According to r²SCAN, RuAuAl2 [P4/mmm] has a wavelength (dip in reflectance) of 450 nm and a reflectance (dip in reflectance) of 35 %. At the r²SCAN level, ZnAu4La2Si3 [P-4m2] shows a wavelength (dip in reflectance) of 740 nm and a reflectance (dip in reflectance) of 45 %. At the r²SCAN level, Cu3PtSc4 [P4/mmm] shows a wavelength (dip in reflectance) of 440 nm and a reflectance (dip in reflectance) of 26 %. At the r2SCAN+rVV10 level, Bi5Ti3K [P6/mmm] shows a wavelength (dip in reflectance) of 630 nm and a reflectance (dip in reflectance) of 34 %. At the r²SCAN level, Al2Cu2Ca [I4/mmm] shows a wavelength (dip in reflectance) of 400 nm and a reflectance (dip in reflectance) of 39 %. At the r²SCAN level, Sr2CuS3 [Immm] shows a wavelength (dip in reflectance) of 670 nm and a reflectance (dip in reflectance) of 14 %. According to r²SCAN, Al4CuRh3La2 [P-4m2] has a wavelength (dip in reflectance) of 580 nm and a reflectance (dip in reflectance) of 51 %. According to r²SCAN, Remeika phase Sn13Co4La3 has a wavelength (dip in reflectance) of 440 nm and a reflectance (dip in reflectance) of 56 %. At the r²SCAN level, Ti3ON [R3c] shows a wavelength (dip in reflectance) of 490 nm and a reflectance (dip in reflectance) of 48 %. At the r2SCAN+rVV10 level, NaCs2GeSb2 [Ibam] shows a wavelength (dip in reflectance) of 660 nm and a reflectance (dip in reflectance) of 28 %. According to r²SCAN, PdFeV2 [P4/mmm] has a wavelength (dip in reflectance) of 560 nm and a reflectance (dip in reflectance) of 59 %. At the r2SCAN+rVV10 level, VPd3Se4 [P-43m] shows a wavelength (dip in reflectance) of 530 nm and a reflectance (dip in reflectance) of 22 %. At the r²SCAN level, In3RuBa [Pm-3m] shows a wavelength (dip in reflectance) of 450 nm and a reflectance (dip in reflectance) of 43 %. According to r²SCAN, Cr3GeC2 [P63/mmc] has a wavelength (dip in reflectance) of 450 nm and a reflectance (dip in reflectance) of 41 %. At the r2SCAN+rVV10 level, Bi2PdSr [Cmcm] shows a wavelength (dip in reflectance) of 480 nm and a reflectance (dip in reflectance) of 38 %. At the r2SCAN+rVV10 level, AgBaN [C2/m] shows a wavelength (dip in reflectance) of 670 nm and a reflectance (dip in reflectance) of 40 %. According to r²SCAN, AlGaPd4Zr2 [P-3m1] has a wavelength (dip in reflectance) of 700 nm and a reflectance (dip in reflectance) of 31 %. According to r²SCAN, Ga2Sr3Ge3 [Cmcm] has a wavelength (dip in reflectance) of 700 nm and a reflectance (dip in reflectance) of 43 %. At the r²SCAN level, ZnCu3Ca2Ge4 [P-4m2] shows a wavelength (dip in reflectance) of 520 nm and a reflectance (dip in reflectance) of 38 %. According to r²SCAN, ZnAg3Ca2 [Fmmm] has a wavelength (dip in reflectance) of 740 nm and a reflectance (dip in reflectance) of 60 %. According to r²SCAN, NiFeMn2N [P4/mmm] has a wavelength (dip in reflectance) of 740 nm and a reflectance (dip in reflectance) of 44 %. According to r²SCAN, Ca4AuSnN2 [Amm2] has a wavelength (dip in reflectance) of 630 nm and a reflectance (dip in reflectance) of 29 %. According to r²SCAN, TiTa5Mo6 [Immm] has a wavelength (dip in reflectance) of 500 nm and a reflectance (dip in reflectance) of 48 %. According to r2SCAN+rVV10, Y8GaTe4Se3 [R-3m] has a wavelength (dip in reflectance) of 410 nm and a reflectance (dip in reflectance) of 22 %.